* β-ZrF4(100) with one added ZrF4 unit, reaction Zr* + F* + HNMe2(g) → Zr(NMe2)* + HF(g) at the added Zr atom (originally bonded to 6 F), 1.54 nm² cell: rev-vdW-DF2//r2SCAN+rVV10 (remark: not checked against measurements) reaction energy for uptake of the ligand 0.74 eV
* NiF2(110), reaction Ni* + F* + CH4(g) → Ni(CH3)* + HF(g) at a top Ni atom (originally bonded to 5 F), 1.20 nm² cell: rev-vdW-DF2//r2SCAN+rVV10 (remark: not checked against measurements) reaction energy for uptake of the ligand 1.83 eV